Simulation summary

Calculations on the (10-10) surface of La3Sb2S [P-3m1] (11.5 Å film) with r2SCAN yield a density of states within about 0.2 eV of the Fermi level of 0.476 states/eV per atom.
With PBEsol, we obtain for the (010) facet of orthorhombic TaW3Mo4 [Immm, No. 71] (8.9 Å slab) a surface energy of 3.26 J/m².